DFT results

With DFT (PBE), we obtain for Li2Au3Cl6 (C2/m) (at 4.5 GPa) a length of lattice vector b of 6.592 Å, a ρ_calc of 6.130 g/cm^3 and a relative change in volume ΔV/V0 of -18.94 %.

Calculations on cubic perovskite LaAlO3 (-1.6% uniaxial strain along [111]) with GW (G0W0 from PBE) yield a calculated E_gap of 4.74 eV. Measurements on unstrained LaAlO3 (perovskite) find a band gap of 5.6 eV (d-state bandgap).

With DFT (PBE), we obtain for BaSnHf2O6 (P4/mmm) a conduction-band effective mass of 0.62 m_e.

With BLYP, we obtain for a two-dimensional (2D) nanosheet of NbWTe4 (+1.5% biaxial strain in its plane) a work function Φ of 4.71 eV.

With DFT-LDA, we obtain for ordered Ge0.5Si0.5O2 (Pc) (-1.5% biaxial strain in the (001) plane) a calculated E_gap of 4.55 eV.

With DFT (r2SCAN), we obtain for Co2Ni3Si10 (Immm) (+1.5% uniaxial strain along [100]) a lattice parameter a of 3.827 Å, a length of lattice vector b of 5.293 Å, a lattice constant c of 18.88 Å, a ρ_calc of 4.993 g/cm^3, an avg. NN distance rNN of 2.300 Å and a minimum first-shell coordination distance d_min of Co of 2.282 Å.

Calculations on InCuH2O2 (C2) with DFT-LDA yield a D(E) averaged from about 0.2 eV below to about 0.2 eV above EF of 0.043 states/eV per atom.

Calculations on W3Mo4 (Fmmm) (+0.8% biaxial strain in the (001) plane) with EAM (force field) yield a total energy per atom referenced to zero strain of 3.068 meV per atom and a ⟨σ∥⟩ (tension positive) of 3.843 GPa.

Calculations on KMgH3 (Pm-3m) (+0.75% biaxial strain in the (001) plane) with SevenNet-l3i5 (machine-learned potential) yield a lowest zone-center optical phonon frequency (negative if imaginary) of 168.4 cm-1.

Calculations on YLuO3 (P3m1) (+2.4% uniaxial strain along [0001], other dimensions held) with HSE06@PBE yield a calculated E_gap of 6.07 eV.

With MACE-MPA-0 (machine-learned potential), we obtain for TaNbCN (P-6) a Hill-averaged shear modulus GH of 77.46 GPa, a VRH-averaged elastic modulus E of 212.2 GPa, a C11 of 340.9 GPa, a C12 of 234.8 GPa, a C13 of 195.6 GPa and a C33 of 535.0 GPa.

With PW91, we obtain for Cd2ZnS2Se (P3m1) a calculated E_gap of 0.59 eV.

Calculations on RbYMn2O6 (P-6m2) with DFT (PBE) yield a lattice parameter a of 5.440 Å, a lattice constant c of 4.854 Å, a ρ_calc of 5.075 g/cm^3 and an avg. NN distance rNN of 2.071 Å.

Calculations on ordered Sn0.125Ge0.75Si0.125 (R3m) (+2% biaxial strain in the (11-20) plane) with DFT (r2SCAN) yield a calculated E_gap of 0.00 eV.

With vdW-DF2, we obtain for ScAlN2 (P3m1) (+1.2% uniaxial strain along [11-20]) a cell volume per atom of 13.2 Å3/atom.

With PBE+U, we obtain for Gd2PdGa10 (I4/mmm) a formation enthalpy of -0.41 eV per atom.

With MACE-MPA-0 (machine-learned potential), we obtain for a two-dimensional (2D) nanosheet of GaSbSeTe2 (remark: without LO-TO splitting) a top zone-centre optical mode of 181 cm-1.

Calculations on InGaS3 (R3c) with DFT (PBE) yield a bulk modulus of 69 GPa.

Calculations on CoNiAs2 (P-3m1) with vdW-DF2 yield a D(E) averaged from about 0.2 eV below to about 0.2 eV above EF of 0.851 states/eV per atom and a mean Fermi velocity ⟨vF⟩ of 3.803 10⁵ m/s.

With PW91, we obtain for CaGaAl2As (P3m1) (-3% uniaxial strain along [0001], other dimensions held) a D(E) averaged from about 0.2 eV below to about 0.2 eV above EF of 0.216 states/eV per atom, a total energy per atom referenced to zero strain of 5.786 meV per atom and an axial stress under uniaxial loading (tensile positive) of -2.682 GPa.

With DFT (PBEsol), we obtain for Fe2CoNi (I-4m2) (+1.2% uniaxial strain along [110]) a total magnetic moment per atom of 1.81 Bohr magnetons per atom.

With DFT (PBEsol), we obtain for MoAg (Cmmm) (-1% uniaxial strain along [001]) a maximum first-shell Ag–neighbour separation r_max of 2.911 Å and a mean ε_trans of 0.273 %.

With MACE-MPA-0 (machine-learned potential), we obtain for CoNiCu (P3m1) a cell volume per atom of 11.3 Å3/atom.

With GFN1-xTB (tight binding), we obtain for PtNi7Si8 (Cm) (-3% uniaxial strain along [010]) (remark: doubtful: it relaxed to a cell whose proportions differ from the given one's by over 8%) a cell volume per atom of 14.1 Å3/atom.